Computed values

## α-cristobalite SiO2(101) surface with 4.9 single silanol groups/nm², reaction Ta-O-H* + AlMe3 → Ta-O-AlMe2* + CH4 (next cycle's ligand exchange; following O-H* + TaCl5 → O-TaCl4* + HCl and then O-TaCl4* + H2O → O-TaCl3(OH)* + HCl and then O-TaCl3(OH)* + H2O → O-TaCl2(OH)2* + HCl and then O-TaCl2(OH)2* + H2O → O-TaCl(OH)3* + HCl and then O-TaCl(OH)3* + H2O → O-Ta(OH)4* + HCl; the grafted Ta is bonded to one O and one OH of the surface), 1.63 nm² surface cell
HSE06-D3(BJ)//r2SCAN+rVV10 results
remark: r2SCAN+rVV10 missed its lab check on barriers
forward barrier from the adsorbed state: 0.78 eV
ΔE‡ relative to separated reactants: -0.71 eV
transition-state energy relative to the adsorbed products: 2.03 eV